First-principles data

Compound, Case, Theory, Zn–O distance to the leaving group [Å], Imag. freq. (abs. value) [1/cm]
"second transition state in the aqueous cleavage of the Zn-O bond of Zn(OH)(H2O)2-OIn(OH)2(H2O) (a cluster model of an oxide of In, Ga, Zn or Sn, such as IGZO or ITO) by H3PO4", "3 further explicit waters, etchant at 1 mol/L, a path on which the metal first binds the new group; at this point: Zn-O breaks and H transfer", B3LYP-D4/C-PCM, 2.563, 79